β-Si₃N₄(101̄0) after 1.5 exchange reactions per nm² on the bare surface, each replacing 2 N with 3 O, 1.32 nm² cell; r²SCAN+rVV10 (remark: a rebuilt layer, which a real surface needn't reach); vacuum level offset between the modified and unmodified surfaces (modified minus unmodified), referenced to the bulk-like region of the slab: -0.39 eV
Σ11 (113)[1-10] symmetric tilt grain boundary in fcc Ir, pulled along its normal at 0 K with the lateral lattice held, 22-site bicrystal 2.7 Å across at its narrowest with boundaries 13 Å apart; DFT (PBEsol) (remark: not checked against measurements); change in the ideal tensile strength from the perfect crystal's (that being pulled the same way in its smallest cell): -25.4 %
Si(001)-(2×1), bare except at the reaction site, reaction Cl* + H* → HCl(g) (recombinative desorption) at facing atoms of two dimer rows (Ge-Cl and Ge-H), 2.36 nm² cell; r²SCAN+rVV10; zero-point energy correction to the activation energy: -0.12 eV
antipolar orthorhombic (Pbca) Hf₀.₅Zr₀.₅O₂ co-doped with 3.12 cat.% In and 3.12 cat.% Ta, stress-free, one quasi-random Hf15Zr15InTaO64 cell; HSE06 on r²SCAN+rVV10 geometries (remark: not checked against measurements); energy difference from the polar Pca2_1 phase, E − E(Pca2_1): -10.4 meV per formula unit
gas-phase dissociative ionization e⁻ + W(CO)4(NCMe) → W(CO)4 + MeCN⁺ + 2 e⁻, NCMe: acetonitrile; r²SCAN-D4//ωB97X-D3(BJ) (remark: not checked against measurements); 0 K thermochemical threshold energy: 13.38 eV
amorphous In-Ga-Zn oxide (In:Ga:Zn = 4:2:3), In atom (bonded to 5 O; 2.62 Å from the defect) at an O vacancy holding two H (charge +2; as one H on metal and a hydroxyl; the missing O was bonded to 3 In; nearest metals In at 2.1 Å, In at 2.5 Å, Zn at 2.8 Å, In at 2.9 Å and Zn at 3.4 Å); HSE06 on r²SCAN geometries (remark: such values missed their lab check, which had only other elements; a learned potential made the glass); C_Q(¹¹⁵In): 249 MHz
molybdenite (moly disulfide) in P6₃/mmc, No. 194, nitrogen-on-sulfur substitution adjacent to an oxygen-on-sulfur substitution, 2H polytype, at the measured lattice, charge -1; r2SCAN meta-GGA (remark: such values missed their lab check, which had only other elements); initial-state Mo 3d core-level shift (CLS) in binding energy vs. pristine bulk, mean over 3 atoms 1.7 Å from the defect centre: -0.24 eV; initial-state S 2p core-level shift (CLS) in binding energy vs. pristine bulk, mean over 4 atoms 3.4 Å from the defect centre: -0.46 eV; initial-state S 2p core-level shift (CLS) in binding energy vs. pristine bulk, mean over 7 atoms 3.5 Å from the defect centre: -0.46 eV
α-Al2O3 in R-3c, vacancy of O next to interstitial H, charge 0, spin 1/2, about C1 symmetry, nucleus: O with 4 Al at 1.80 to 2.02 Å, 2.02 Å from the atom with the most spin; HSE06 hybrid DFT (remark: this charge is never the stable one); spin-up minus spin-down p occupation in the atom's PAW sphere: 0.049 electrons
amorphous Ta₂O₅ with 4.7 OH per 100 Å² of surface, H2O adsorbed on a full inhibitor layer of acetic acid (bound by AcOH + OH* → C2H3O2* + H2O; 3.9 per nm²), 1.27 nm² cell; optB88-vdW//r²SCAN+rVV10 (remark: r2SCAN+rVV10 missed its lab check on layers' densities and losses; includes a rearrangement of the surface; one patch of a glass that a learned potential made; the reference surface relaxed to a lower form; the slab has a lower form); ΔE_ads for the molecularly adsorbed state (negative = stable): -1.08 eV
gas-phase reaction VCl3(OSiMe3) → VCl3 + OSiMe3; a collision-limit estimate on PBE0-D3(BJ) (remark: not checked against measurements); log10(k∞,max/s⁻¹) at 200 °C: -22.2; log10(k∞,max/s⁻¹) at 300 °C: -14.9; log10(k∞,max/s⁻¹) at 400 °C: -9.8
AlAs(110) clean surface, reaction AsH2C(CH3)3(g) → AsHC(CH3)3* + H* (dissociative adsorption; AsHC(CH3)3 goes to the Al atom and H to the As atom) at two bonded surface atoms (bare Al and bare As), 1.36 nm² cell; ωB97M-V//r²SCAN+rVV10 (remark: r2SCAN+rVV10 missed its lab check on barriers); transition-state energy relative to the adsorbed state: 1.56 eV; TS energy vs. separated reactants: 0.35 eV; reverse barrier: 1.21 eV
clean W(110), benzaldehyde adsorbed, 1.13 nm² cell, gas at 10 Pa; transition-state theory on optB88-vdW//r²SCAN+rVV10 (remark: not checked against measurements); log10(θ) at adsorption-desorption equilibrium for the intact molecule, 250 °C, reactions ignored: 0.0